Compound & Space group & Functional & Remark & Result \\
\hline
WTi$_{3}$C$_{4}$ & P-6m2 & r²SCAN & - & calculated density 7.272 g/cm^3; mean NN distance 2.167 Å; a 6.008 Å; unit-cell parameter c 2.742 Å; mean Ti-site bond distance (CN = 6) 2.230 Å \\
TiAlCo4 & F-43m & r²SCAN & doubtful & calculated density 7.032 g/cm^3; mean NN distance 2.482 Å; a 6.644 Å; mean Al-site bond distance (CN = 16) 2.786 Å \\